DFT results

## Te (tellurium) (Pm$\bar{3}$m)
LDA results
DOS near E$_F$ (about ±0.4 eV): 0.542 states/eV per atom
relative total energy (P3121 phase taken as zero): 13.35 meV atom⁻¹

## intermetallic Rb$_4$Au$_7$Sn$_2$ (R$\bar{3}$m), +1.5% uniaxial strain along [0001]
r2SCAN results
DOS near E$_F$ (about ±0.4 eV): 0.241 states/eV per atom
E$_{strained}$ − E$_{unstrained}$: 0.839 meV atom⁻¹
uniaxial stress σ (positive in tension): 0.587 GPa

## TiTaNbRu3 (Pmm2), -1.5% biaxial strain in the (001) plane
PBEsol results
DOS near E$_F$ (about ±0.4 eV): 0.731 states/eV per atom
half-trace of the in-plane stress tensor (compression negative): -5.158 GPa

## ZrPtSi (P4222), +1% uniaxial strain along [100]
PBEsol results
DOS near E$_F$ (about ±0.4 eV): 0.690 states/eV per atom
E$_{strained}$ − E$_{unstrained}$: 0.449 meV atom⁻¹
uniaxial stress σ (positive in tension): 0.817 GPa

## CoAgAl2 (P4/mmm), no spin
WC results
DOS near E$_F$ (about ±0.4 eV): 0.471 states/eV per atom

## intermetallic WMoPt$_3$Al$_7$ (P312), -3% biaxial strain in the (11-20) plane
r2SCAN results
DOS near E$_F$ (about ±0.4 eV): 0.383 states/eV per atom
E$_{strained}$ − E$_{unstrained}$: 25.82 meV atom⁻¹
half-trace of the in-plane stress tensor (compression negative): -9.353 GPa

## titanium niobium oxide Ti$_3$NbO$_8$ (P2/m)
rVV10 results
remark: doubtful
DOS near E$_F$ (about ±0.4 eV): 0.343 states/eV per atom

## tantalum tungsten molybdenum selenide TaW$_2$MoSe$_8$ (Pmm2), -1% biaxial strain in the (010) plane
rev-vdW-DF2 results
DOS near E$_F$ (about ±0.4 eV): 0.265 states/eV per atom

## Pt$_2$TeSe$_3$ (P2/m), +2% biaxial strain in the (001) plane
PBE+D3(BJ) results
remark: doubtful
DOS near E$_F$ (about ±0.4 eV): 0.293 states/eV per atom

## pyrite-type palladium disulfide
PBEsol results
DOS near E$_F$ (about ±0.4 eV): 0.560 states/eV per atom

## Sb$_5$AlAs$_6$ (P$\bar{4}$m2), at 6 GPa
MS2 results
DOS near E$_F$ (about ±0.4 eV): 0.368 states/eV per atom

## Co$_2$Ge (dicobalt germanide) (Pnma)
PBEsol results
DOS near E$_F$ (about ±0.4 eV): 1.049 states/eV per atom
degree of spin polarisation around E$_F$: -37.13 %
largest local magnetic moment (spin contribution): 0.851 μ_B